First-principles data

[LAK on r2SCAN geometries] amorphous In-Ga-Zn oxide (In:Ga:Zn = 1:2:1), In atom (bonded to 6 O; 2.63 Å from the defect) at interstitial H (charge -1; as a hydroxyl; nearest metals In at 2.6 Å, In at 2.6 Å, Ga at 2.7 Å, Ga at 2.8 Å and Ga at 3.0 Å) (remark: such values missed their lab check, which had only other elements; a learned potential made the glass; metals trap two of the electrons, and in HSE06 such forms are almost never as stable as charge +1; includes a lasting rearrangement of the glass): ¹¹⁵In NQCC (C_Q) = -161 MHz
[binary-encounter-Bethe (BEB) theory on G0W0 levels//ωB97X-D3(BJ)] gaseous Ru(CO)3(py), name: tricarbonyl(pyridine)ruthenium (remark: not checked against measurements): k_ion (Maxwellian electrons, kBT = 2 eV) = 1.7e-15 m³/s, k_ion (Maxwellian electrons, kBT = 3 eV) = 9.2e-15 m³/s, k_ion (Maxwellian electrons, kBT = 5 eV) = 4.6e-14 m³/s, k_ion (Maxwellian electrons, kBT = 10 eV) = 2.1e-13 m³/s
[RPBE//r2SCAN+rVV10] α-cristobalite SiO2(101) with a single-silanol surface concentration of 4.9 × 10¹⁴ cm⁻², reaction Zn-O-H* + SiH(NMe2)3 → Zn-O-SiH(NMe2)2* + HNMe2 (next cycle's ligand exchange; following O-H* + ZnMe2 → O-ZnMe* + CH4 and then O-ZnMe* + H2O → O-Zn(OH)* + CH4; the grafted Zn is bonded to one O and one OH of the surface), 1.63 nm² cell (remark: r2SCAN+rVV10 missed its lab check on barriers; a higher saddle may lie on the way; other bonds change too; the barrier may be largely the molecule's release from another site; the reference surface relaxed to a lower form): activation energy from the adsorbed state = 0.27 eV, overall activation energy (maximum energy increase from any state to any later state, including desorption) = 0.44 eV
[ωB97X-D3(BJ)] gas-phase protolysis Co(EtCp)2 + CH3OH → Co(CH3O)(EtCp) + EtCpH, EtCpH: 1-ethylcyclopentadiene: ΔS‡_quartet at 298 K and 1 bar versus separated reactants = -142.3 J/(mol K), ΔZPE‡ (quartet path, from separated reactants) = -11.7 kJ mol⁻¹
[hybrid DFT (HSE06)] baddeleyite (zirconium(IV) oxide), carbon replacing oxygen complexed with nitrogen replacing oxygen (C_O–N_O), charge 0, spin 1/2, on the O site with 4 Zr at a mean 2.21 Å and the O site with 3 Zr at a mean 2.09 Å, about C1 symmetry, nucleus: O with 4 Zr at 2.12 to 2.28 Å, 3.4 Å from the atom with the most spin (remark: this charge is never the stable one): p-orbital spin population in the atom's PAW sphere = 0.009 electrons
[DFT (r2SCAN)] a-In–Ga–Zn–O with cation ratio In:Ga:Zn = 5:1:6, In atom (bonded to 5 O; 3.42 Å from the defect) at interstitial H (charge +1; as a hydroxyl; nearest metals In at 2.5 Å, In at 2.6 Å, In at 2.7 Å, Ga at 2.7 Å and Zn at 3.0 Å) (remark: not checked against measurements; a learned potential made the glass; without the cell's charged background, about 0.2 eV higher per unit of positive charge; with the core hole its sign may differ): In 1s XPS binding energy shift (initial-state approximation) referenced to the mean of all In sites in the defect-free film = 0.25 eV, initial-state In 1s core-level shift (CLS) from the same atom's binding energy in the pristine structure = 0.03 eV
[DD-PBE0 on HSE06 geometries] sinoite (disilicon dinitride oxide), cobalt replacing silicon (Co_Si), charge -1, spin 2, about C1 symmetry, nucleus: N with 2 Si at 1.68 Å and 1 Co at 1.88 Å, 1.88 Å from the atom with the most spin: ¹⁴N isotropic hyperfine coupling constant = 7.61 MHz, axial part b of the ¹⁴N hyperfine interaction (A∥ = a_iso + 2b) = -1.40 MHz, ¹⁴N quadrupole coupling constant e²qQ/h = -1.00 MHz, atomic spin population (Voronoi partitioning) = 0.186 electrons
[LAK on r2SCAN geometries] amorphous Ga-Zn mixed oxide with a molar Ga-to-Zn ratio of 1:2, O atom (neighbours Ga at 1.83 Å (which has 4 O), Ga at 1.89 Å (3 O), Zn at 1.98 Å (4 O); 2.81 Å from the defect) at interstitial H (charge -1; as H on metal; nearest metals Ga at 1.6 Å, Zn at 2.9 Å, Zn at 3.1 Å, Ga at 3.2 Å and Zn at 3.4 Å) (remark: such values missed their lab check; a learned potential made the glass; usually not the lowest form at this charge): nuclear quadrupole coupling constant C_Q of ¹⁷O = 5.49 MHz, electric field gradient asymmetry parameter = 0.55